| Compound | System | Method | Remark | Enthalpy at 298 K relative to the separated reactants [kJ/mol] |
|---|---|---|---|---|
| the reactant complex of the gas-phase abstraction Ru(MeCp)2 + NH2 → Ru(cyclo[C(CH2)CHCHCHCH])(MeCp) + NH3 | doublet | PBE0-D3(BJ)//ωB97X-D3(BJ) | not checked against measurements | -9.1 |
| the product complex of the gas-phase ligand exchange Zr(CH3)2F2 + Al(CH3)3 → Zr(CH3)3F + Al(CH3)2F | singlet | r²SCAN-D4//ωB97X-D3(BJ) | not checked against measurements | -107.8 |
| reactant adduct in the vapor-phase ligand-exchange step VOCl3 + AlH(CH3)2 → VH(O)Cl2 + Al(CH3)2Cl | singlet spin state | PBE0-D3(BJ)//ωB97X-D3(BJ) | not checked against measurements | -84.8 |
| the reactant complex of the gas-phase oxidative addition Rh(acac)(CO) + H2S → RhH(acac)(SH)(CO) | singlet; acac: acetylacetonate | PW6B95-D3(BJ)//ωB97X-D3(BJ) | not checked against measurements | -131.7 |
| the reactant complex of the gas-phase protolysis WBr5 + HCOOH → W(HCOO)Br4 + HBr | doublet | ωB97M-V//ωB97X-D3(BJ) | not checked against measurements; strong spin-orbit coupling is left out | -74.8 |
| product complex of the gas-phase protolysis Co(EtCp)2 + N2H4 → Co(NH2NH)(EtCp) + EtCpH | doublet; EtCpH: 1-ethylcyclopentadiene | ωB97M-V//ωB97X-D3(BJ) | not checked against measurements | 68.2 |
| product complex for the gas-phase ligand-exchange reaction TiHBr3 + SiH4 → TiH2Br2 + SiH3Br | singlet spin state | r²SCAN-D4//ωB97X-D3(BJ) | not checked against measurements | 91.7 |
| product complex of the gas-phase silylation MoH2Cp2 + Si2Cl6 → MoH(SiCl3)Cp2 + SiHCl3 | singlet spin state | PBE0-D3(BJ)//ωB97X-D3(BJ) | not checked against measurements | -108.8 |